{"formula": "SnSi2Se6", "sg": "C2/c, no. 15", "xc": "DFT-r2SCAN", "formation energy [eV per atom]": -0.43}
{"formula": "TaTi2SnSe8", "sg": "P3m1, no. 156", "xc": "DFT (LDA)", "remark": "doubtful: it includes the strain energy of another functional's geometry", "formation energy [eV per atom]": -0.81}
{"formula": "TaPd9InGa", "sg": "I4/mmm", "xc": "DFT-PBEsol", "formation energy [eV per atom]": -0.51}
{"formula": "Sc2Ge", "sg": "P4/nmm, no. 129", "xc": "DFT (LDA)", "remark": "doubtful: it includes the strain energy of another functional's geometry", "formation energy [eV per atom]": -0.73}
{"formula": "Fr3IrF6", "sg": "Fm-3m, no. 225", "xc": "DFT-PBEsol", "formation energy [eV per atom]": -2.19}
{"formula": "Ti6In6PN2", "sg": "C2/m, no. 12", "xc": "PET-OMAD-S (machine-learned potential)", "formation energy [eV per atom]": -0.83}
{"formula": "CaZn2Si2", "sg": "I4/mmm, no. 139", "xc": "DFT-r2SCAN", "formation energy [eV per atom]": -0.33}
{"formula": "Ca2Pd3Al4Ge", "sg": "P-4m2, no. 115", "xc": "DFT-HSE06", "formation energy [eV per atom]": -0.75}